Crystal  Symmetry  System  Theory  Remark  Result  experiment
HfZrN<sub>2</sub>  Pmma, orthorhombic  W-for-Hf substitution, 12.5% W  PBEsol  -  electronic density of states near the Fermi level (within about 0.4 eV) 0.284 states/eV per atom  -
1T-HfSe<sub>2</sub>  -  nanosheet, 3 layers  PBE  -  ionization potential (IP) 5.47 eV  -
Zr<sub>3</sub>CN<sub>2</sub>  Immm, orthorhombic  -  PET-MAD-S 1.6 (machine-learned potential)  -  lowest zone-center optical phonon frequency (negative if imaginary) 165.7 1/cm  -
BiSbSe2Te  C2/m  -  MACE-MPA-0+D3(BJ) (machine-learned potential)  -  formation energy -0.29 eV/atom  -
(110)-oriented tetragonal AgGaS<sub>2</sub> surface  -  8.2 Å film  PBE  -  ionization potential (IP) 5.95 eV  -
Mg<sub>3</sub>ZnO<sub>4</sub>  P2<sub>1</sub>/m, monoclinic  -  PBE  -  lattice parameter along the a axis 5.224 Å; unit cell dimension b 3.022 Å; c lattice constant 10.02 Å  -
CuAl<sub>5</sub>S<sub>8</sub> thiospinel  -  neutral S vacancy (next to 3 Al and 1 Cu), 28-atom cell  PBE+D3  -  calculated largest energy gap near the Fermi level 0.804 eV; calculated electronic gap between occupied and empty levels 0.804 eV  -
TiAl2  Cmcm  neutral Ti vacancy, 36-atom cell  PBEsol  -  mean radial displacement of the defect's first coordination shell (positive outward) -0.020 Å; maximum host-atom displacement 0.150 Å  -
MoSiC2  R3m  neutral C vacancy (4-fold site), 28-atom cell  PBE  doubtful: the average over energy may be far from the value at the Fermi level itself, and can even change the other way  electronic density of states near the Fermi level (within about 0.4 eV) 0.431 states/eV per atom  -
La<sub>3</sub>In<sub>4</sub>Ge  I4/mcm, tetragonal  -  PBEsol  -  mean atomic volume 27.3 A^3/atom  -
WMoS<sub>3</sub>Se  Cm, monoclinic  nanosheet, 1 layer  LDA  doubtful  ionization potential (IP) 6.12 eV  -
EuInCdSb<sub>2</sub>  P3m1, trigonal  -  PBEsol  -  lattice parameter along the a axis 4.946 Å; c lattice constant 6.887 Å; crystal density 7.087 g/cm^3; average nearest-neighbor distance 2.988 Å; average bond length from Eu to its 12 closest atoms 3.488 Å  -
ilmenite NaBiO3  R-3  (11-20) surface, 11.2 Å film  r2SCAN+rVV10  -  calculated direct band gap 1.323 eV  -
(110)-oriented zinc blende AlN surface  -  18.6 Å film  r²SCAN  -  EA 2.50 eV  AlN (phase not stated): electron affinity = 1.9 eV (clean surface, approximate)
(10-11)-oriented hexagonal-diamond Ge surface  P6<sub>3</sub>/mmc, hexagonal  7.7 Å film, hydrogen-capped  r²SCAN  -  ionization potential (IP) 4.64 eV  -
MgZnO2  Pmc21  (010) surface, 16.8 Å film  PBEsol  -  average nearest-neighbor distance 1.944 Å; z<sub>max</sub> − z<sub>min</sub> of the slab's atomic positions 14.95 Å; minimum atomic pair distance r<sub>min</sub> 1.888 Å  -
(010)-oriented Pb<sub>2</sub>SnSe<sub>2</sub>Te surface  Imm2, orthorhombic  12.4 Å film  PET-MAD-S 1.6 (machine-learned potential)  -  E<sub>surf</sub> 0.11 J/m2  -
(10-10)-oriented CoNi<sub>2</sub>Al<sub>3</sub> surface  P-3m1, trigonal  7.0 Å film  LDA  -  calculated VBM–CBM gap 0.00 eV  -
MoSSe  Pm, monoclinic  -  PET-MAD-S 1.6+D3(BJ) (machine-learned potential)  -  mean atomic volume 19.3 A^3/atom  -
wurtzite CdS  -  -  PET-OMAD-S (machine-learned potential)  -  C<sub>44</sub> 14.49 GPa; polycrystalline Poisson's ratio ν (Hill average) 0.374; polycrystalline longitudinal sound velocity 4.121 km s⁻¹; S-wave velocity of the polycrystalline material 1.851 km s⁻¹; elastic Debye temperature θ<sub>D</sub> 213.3 K  C44 = 15.04 GPa (hexagonal, single crystal, constant electric field), Poisson's ratio = 0.38 (hexagonal, polycrystal, 293 K), longitudinal speed of sound = 4.47 km/s, transverse speed of sound = 1800 m/s (hexagonal, class 6mm, piezoelectrically stiffened shear mode v4D), Debye temperature = 215 K (hexagonal)
RuNiGe<sub>2</sub>  P4/mmm, tetragonal  -  r²SCAN  -  electronic density of states near the Fermi level (within about 0.2 eV) 0.452 states/eV per atom; average v<sub>F</sub> 4.605 10⁵ m/s  -
CdCl<sub>2</sub>  -  nanosheet, under +0.8% of biaxial strain in its plane  PBE+D4  -  ionization potential (IP) 8.06 eV  -
SnGeSi<sub>2</sub>O<sub>8</sub>  Pm, monoclinic  -  PBEsol  -  CBM effective mass 0.33 m0  -
AgCuAl<sub>2</sub>  Cm, monoclinic  -  PBE  -  minimum atomic pair distance r<sub>min</sub> 2.653 Å  -